First-principles data

Task: estimate the rev-vdW-DF2 result for the conversion of adsorbed CH$_3$C(O)CHCCH$_2$ and adsorbed oxygen into adsorbed CH$_3$C(O)CHCCH and adsorbed OH on Mo(321) (remark: this method missed its lab check).
Answer: activation energy E$_a$ (reference: reactants adsorbed separately) 1.21 eV

Task: estimate the optB88-vdW//rev-vdW-DF2 result for RuOF$_4$* + AlH$_2$* → RuOF$_3$* + AlH$_2$F* on Ru(0001) (remark: the same calculation in rev-vdW-DF2 missed its lab check; a lower minimum lies just before the saddle; further bonds break past the saddle; the top lies below the separated reactants or products).
Answer: activation energy E$_a$ (reference: reactants adsorbed separately) -0.63 eV

Task: estimate the RPBE//rev-vdW-DF2 result for the reaction RhF5* + AlH3F* → RhHF5* + AlH2F* on Rh(111) (remark: a much lower path may exist; only an estimate, as no saddle converged; further bonds break past the saddle).
Answer: activation energy E$_a$ (reference: reactants adsorbed separately) 2.17 eV

Q: What does rev-vdW-DF2 give for the elementary step hfac* + CH$_3$OH* → H(hfac)* + CH$_3$O* over Ir(111) (Hhfac: hexafluoroacetylacetone (enol), hfac: hexafluoroacetylacetonate) (remark: this method missed its lab check; a lower minimum lies just before the saddle; the top lies below the separated reactants or products)?
A: The activation energy E$_a$ (reference: reactants adsorbed separately) is 0.01 eV.